Calculated properties

DFT-r2SCAN run on Mg2AuGe (P4/mmm) finished: interband ε2 (3 eV) = 8.0, interband ε2 (5 eV) = 3.9
DFT-r2SCAN run on InAu2Ca3 (P4/mmm) finished: interband ε2 (0.5 eV) = 58, interband ε2 (0.75 eV) = 35, interband ε2 (1 eV) = 20, interband ε2 (1.25 eV) = 13, interband ε2 (1.5 eV) = 6.0, interband ε2 (2 eV) = 4.6